DFT results

HSE06+D3 predicts that TlBi₂O₂Cl₅ [C222₁] has a calculated minimum direct band gap of 3.35 eV and a calculated density of 6.30 g/cm^3.

r2SCAN gives a (001)-oriented CsBaRh₄Ge₄ surface [P4/nmm] a γ_surf of 0.33 J/m2.

r²SCAN+rVV10 gives a (112̄0)-oriented Al₂WO₆ surface [P3̄1m] an ionization potential (semilocal DFT) of 8.11 eV and an electron affinity χ from a semilocal functional of 5.29 eV.

Our DFT code (PBEsol) gives Si: the Si(001) surface with 1 Cl, 1 P, 1 Si and 2 H added, structure 5687a9 a ΔE vs. initial structure of -0.11 eV.

PBEsol predicts that Rh₃PbB [Pm3̄m] (compare: mixture) has a band gap calculated with the PBEsol functional of 0.00 eV.

Our DFT code (r²SCAN) predicts that GaP, doped with 10^17 cm⁻³ Be, grown at 900 °C with anion share 0 has a log10 of the hole concentration in cm⁻³ of 16.98, an acceptor ionisation energy of 0.0392 eV, a base-10 logarithm of the equilibrium solubility in cm⁻³ of 19.40 and a supersaturation expressed as a chemical potential difference of -0.982 eV.

r²SCAN+rVV10 predicts that a (0001)-oriented Pb₂SnO₆ surface [P3̄1m] has an IP of 8.37 eV.

VASP (LAK) gives the anion-first MgZnSe₂-on-GaAs heterojunction at a strain of +0% (remark: positive if it keeps its carrier in the second material) a ΔEv of 0.923 eV and a conduction band discontinuity of 0.499 eV.

r2SCAN predicts that cubic perovskite CsMgF₃ has a self-trapping energy of the hole polaron of 1.36 eV and a self-trapped hole level depth of 4.12 eV.

Our DFT code (PBEsol) gives SiC: 4H-SiC with 1 C, 1 O and 1 P added, in charge state −1, structure 3aade4 a ΔE vs. initial structure of 0.21 eV.

Measurements on Li3Bi (Fm-3m) find a density of 4.98 g/cm³ (cubic). HSE06+D3 gives Li₃Bi [Fm3̄m] a calculated minimum direct band gap of 2.35 eV, a calculated density of 5.77 g/cm^3 and an energy relative to competing phases of -95 meV per atom.

r2SCAN gives interstitial H in ScPt2B2C [I4/mmm] a binding energy of a single interstitial H atom of -0.69 eV, a V(host + one H atom) − V(host) of 2.8 Å^3 and a change in the cell's net magnetic moment due to a single hydrogen interstitial of 0.00 μB.